DFT results

Q: What does rev-vdW-DF2//r2SCAN+rVV10 give for the etch step (*Ge)2(*GeF)GeF + F(g) → (*Ge)(*GeF)GeF2 + *Ge• (F• breaking the Ge-Ge back bond) on Ge(100)-(2×1) passivated with one F per dimer atom (two per dimer) (1.28 nm² cell) (remark: not checked against measurements; a structure isn't fully relaxed; its electronic state is in doubt)?
A: The reaction energy (from the separated reactants to the product) is -3.42 eV.

Q: What does optB88-vdW//rev-vdW-DF2 give for AlH₂I* → AlHI* + H* on D0₂₃-ZrAl₃(110), Al-terminated (remark: this method puts whole depositions too far uphill)?
A: The reaction energy (each species adsorbed separately) is 0.22 eV.

Q: What does r2SCAN+rVV10//rev-vdW-DF2 give for the reaction CH3CH(CH3)NCCH3* → CH3CH(CH3)NCCH2* + H* on Al/Cu-terminated η2-CuAl(001) (axes b < c < a) (remark: not checked against measurements)?
A: The reaction energy (each species adsorbed separately) is 0.26 eV.

Task: estimate the r2SCAN+rVV10//rev-vdW-DF2 result for the reaction Si₂H₆* → 2 SiH₃* on Si-terminated Mo₃Si(110) precovered with 3.7 N(CH₃)₂ per nm² (1.35 nm² cell) (remark: not checked against measurements; the layer rearranges into a higher form than its reference, and a lower one may exist; an adsorbate has partly split; an adsorbed state may be short-lived; the search may have missed a lower arrangement of the layer).
Answer: reaction energy (each species adsorbed separately) 0.13 eV

Q: What does r2SCAN+rVV10 give for the reaction Si-N + H2S → Si-SH + H-N of one molecule with one Si-N bond in non-crystalline SiOCN with 11 atom % H (represented by Si₄₀O₄₀N₁₈C₁₀H₁₄) (at one 1.75 Å bond picked for a low product, with the attacked Si bonded to 2 O and 2 N, and the leaving N to 3 Si at angles of 125° and 126° to the bond) (remark: this method missed its lab check on reaction energies; the glass is a bond-switching model)?
A: The reaction energy (from the free gas and the empty glass, negative if favourable) is -0.75 eV.

Task: estimate the RPBE//rev-vdW-DF2 result for WOCl₄* + Si* → WOCl₃* + SiCl* at the Si-terminated (112) facet of tetragonal WSi₂ with 14.5 Si per nm² already preadsorbed (1.24 nm² cell) (remark: this method puts whole depositions too far uphill; the surface itself rearranges; the layer rearranges into a lower form than its reference; the search may have missed a lower arrangement of the layer).
Answer: reaction energy (each species adsorbed separately) -1.31 eV

Q: What does rev-vdW-DF2 give for Ta(CH₃)₂(NH)Cl₂* dissociation to Ta(CH₃)₂NCl₂* + H* over ε-TaN(101̄1) with N termination (remark: this method puts whole depositions too far uphill)?
A: The reaction energy (each species adsorbed separately) is -0.91 eV.

Task: estimate the optB88-vdW//rev-vdW-DF2 result for the reaction NiCp2* → Ni(cyclo[CCHCHCHCH])(Cp)* + H* on Al-terminated Ni2Al3(10-11) (remark: this method puts whole depositions too far uphill).
Answer: reaction energy (each species adsorbed separately) -2.47 eV

Q: What does r2SCAN+rVV10//rev-vdW-DF2 give for the reaction AlH(CH3)2* → Al(CH3)2* + H* on Al-terminated θ-CuAl2(001) precovered with 1.1 iPr-amd per nm² (1.83 nm² cell, iPr-amd: N,N'-diisopropylacetamidinate) (remark: this method puts whole depositions too far uphill)?
A: The reaction energy (each species adsorbed separately) is 0.43 eV.

Task: estimate the optB88-vdW//rev-vdW-DF2 result for CH₂N* → HCN* + H* on Ru/Si-terminated CsCl-type RuSi(110) with 14.4 Si/nm² preadsorbed (0.97 nm² cell) (remark: not checked against measurements; the surface itself rearranges).
Answer: reaction energy (each species adsorbed separately) 0.65 eV

Q: What does RPBE//rev-vdW-DF2 give for the dissociation of adsorbed IrF₂ into adsorbed IrF and F on Ir(100) (remark: this method puts whole depositions too far uphill)?
A: The reaction energy (each species adsorbed separately) is -0.55 eV.

Task: estimate the r2SCAN+rVV10 result for the reaction Si-O + NH3 → Si-NH2 + H-O of one molecule with one Si-O bond in densified amorphous SiO2 (at one 1.61 Å bond picked as typical, with the attacked Si bonded to 4 O, and the leaving O to 2 Si at an angle of 148° to the bond) (remark: this method missed its lab check on reaction energies; the glass is a bond-switching model; other bonds change too).
Answer: reaction energy (from the free gas and the empty glass, negative if favourable) 1.31 eV

Task: estimate the HSE06-D3(BJ)//r2SCAN+rVV10 result for the ligand transfer F* + SiF3Cl → Cl* + SiF4, which hands Cl to a top Ga atom (originally bonded to 3 F and 2 O) on β-Ga₂O₃(010) slab with a fluorinated surface holding 11.6 F per nm² (1.37 nm² cell) (remark: not checked against measurements; the ligand ends on another atom; the surface is metastable, as it has a lower form).
Answer: reaction energy (from the separated reactants to the separated products) -0.94 eV

Q: What does rev-vdW-DF2//r2SCAN+rVV10 give for the reaction CH3(g) + H* → CH4(g) (abstraction by a radical) at a surface N adatom on H-terminated InN(0001)-(2×2) with N adatoms (1.30 nm² cell) (remark: not checked against measurements)?
A: The reaction energy (from the separated reactants to the separated products) is -0.06 eV, the reaction energy (from the separated reactants to the adsorbed products, before desorption) is -0.15 eV and the desorption energy of the gaseous product is 0.09 eV.

Q: What does rev-vdW-DF2 give for the reaction Ru(EtCp)(dmpd)* → Ru(dmpd)* + (EtCp)* on Ru(10-11) (dmpd: 2,4-dimethylpentadienyl) (remark: this method puts whole depositions too far uphill)?
A: The reaction energy (each species adsorbed separately) is -3.47 eV.

Task: estimate the rev-vdW-DF2//r2SCAN+rVV10 result for the etch step *Zn + *OH + HF(g) + HF(g) → *Zn-F + HF(g) + H2O(g) (HF turning OH into H2O, with a second HF as the proton's relay) on hydroxylated wz-ZnO(0001) with 5.6 bridging OH per nm² (1.08 nm² cell) (remark: not checked against measurements; the polar slab has an unscreened field).
Answer: reaction energy (from the separated reactants to the separated products) -0.37 eV and reaction energy (from the separated reactants to the separated products, at the best site found) -0.47 eV

Task: estimate the rev-vdW-DF2 result for the reaction Hf(N(CH3)2)(NH3)(Cp)* → Hf(N(CH3)2)(Cp)* + NH3* on Hf/N-terminated HfN(100) (remark: this method puts whole depositions too far uphill).
Answer: reaction energy (each species adsorbed separately) -0.89 eV

Q: What does r2SCAN+rVV10//rev-vdW-DF2 give for SiI₂* dissociation to SiI* + I* over the hexagonal MoSi₂(101̄1) surface with Si termination (remark: not checked against measurements; the surface itself rearranges)?
A: The reaction energy (each species adsorbed separately) is -0.72 eV.

Task: estimate the rev-vdW-DF2 result for the reaction CH3C(N)NCH2O* → CH3C(N)NCH2* + O* on Cu(111) (remark: not checked against measurements).
Answer: reaction energy (each species adsorbed separately) 0.56 eV

Q: What does optB88-vdW//rev-vdW-DF2 give for the reaction Ni(tmeda)(C2H4)Cl* → Ni(tmeda)Cl* + C2H4* on Ni(111) (tmeda: tetramethylethylenediamine) (remark: this method puts whole depositions too far uphill)?
A: The reaction energy (each species adsorbed separately) is -0.71 eV.

Q: What does optB88-vdW//rev-vdW-DF2 give for cyclo[C(CH₂CH₃)CH₂CH₂CH₂CH]* → cyclo[C(CH₂CH₃)CH₂CH₂CHCH]* + H* on Rh(100) (remark: not checked against measurements)?
A: The reaction energy (each species adsorbed separately) is -0.34 eV.

Task: estimate the optB88-vdW//rev-vdW-DF2 result for splitting of adsorbed cyclo[CH(SiH)CHCHCHCH] into adsorbed Cp and adsorbed SiH on the Si/Ti-terminated (0001) facet of Ti₅Si₃ (remark: not checked against measurements; the program warned about an electronic state).
Answer: reaction energy (each species adsorbed separately) -1.18 eV

Q: What does ωB97M-V//r2SCAN+rVV10 give for the reaction O-H* + O-Ti(OH)3* → (O)2Ti(OH)2* + H2O (condensation; following O-H* + TiCl4 → O-TiCl3* + HCl and then O-TiCl3* + H2O → O-TiCl2(OH)* + HCl and then O-TiCl2(OH)* + H2O → O-TiCl(OH)2* + HCl and then O-TiCl(OH)2* + H2O → O-Ti(OH)3* + HCl; the grafted Ti is bonded to two O of the surface) on anatase TiO₂(001) ALD starting surface with 4.7 terminal hydroxyls (OH) per nm² (1.28 nm² cell) (remark: not checked against measurements)?
A: The reaction energy (to the separated products) is 1.98 eV, the reaction energy (to the separated products, at the best site found) is 0.62 eV, the reaction energy (to the adsorbed products, before desorption) is 0.37 eV and the desorption energy of the gaseous product is 1.61 eV.

Q: What does rev-vdW-DF2 on r2SCAN+rVV10 geometries give for the reaction In-O + HBr → In-Br + H-O of one molecule with one In-O bond in amorphous In2O3 (mean over 3 typical bonds) (remark: the same calculation in r2SCAN+rVV10 missed its lab check on reaction energies; a learned potential made the glass; the search is unsure in glasses with a metal; many such bonds gave no path; at some sites the attacked bond doesn't fully break; at some sites the energy may include a settling of the glass; at some sites the gap nearly closes, so one determinant may be unreliable)?
A: The reaction energy (from the free gas and the empty glass, negative if favourable) is 1.84 eV.